Calculated properties

Task: estimate the HSE06 result for SrCuInSe3 (P21/m).
Answer: volume 24.6 Å³ per atom

Task: estimate the AM05 result for the Va_Na^{0} defect in Al2NaKSi2 (P4mm) (48-atom host supercell) (remark: doubtful).
Answer: net spin moment of the cell 0.478 μB and largest spin moment on one atom 0.022 μB

Q: What does HSE06 give for a neutral Co vacancy in MgCoCuO4 (Imma) (28-atom cell) (remark: doubtful: the run may have ended in a false, metastable or unconverged electronic or spin state)?
A: The theoretical widest gap near the Fermi level is 0.578 eV, the theoretical gap between filled and empty levels is 0.000 eV and the largest spin moment on one atom is 1.113 μB.

Task: estimate the MACE-MPA-0 (machine-learned potential) result for the Ga_Pb defect (next to 4 Se and 2 Te) in SnPb3Se3Te (Amm2) (on 1 of 12 sublattice sites).
Answer: substitution energy 0.53 eV

Q: What does PBEsol give for a (100)-oriented HfO2 surface (P42/nmc) (8.9 Å thick) (remark: doubtful: the cell's symmetry or starting geometry may have kept it from a lower structure)?
A: The surface energy is 1.63 J/m².

Q: What does r2SCAN give for Ga substituting for Si in Cu2FeSiS4 (Pmn21) (1 in 4)?
A: The lattice constant a is 7.402 Å, the lattice constant b is 6.375 Å, the lattice constant c is 6.118 Å, the mean distance from the doped site to its 4 nearest neighbours is 2.276 Å and the change in volume per atom is 0.886 %.

Task: estimate the vdW-DF result for La substituting for Y (9-fold site) in Y2I3 (C2/m) (1 in 12) (remark: doubtful: it includes the strain energy of another functional's geometry).
Answer: substitution energy 0.03 eV

Task: estimate the r2SCAN+SOC result for Zr5AgSn3 (P63/mcm) (remark: doubtful: it includes the strain energy of another functional's geometry).
Answer: formation energy -0.56 eV per atom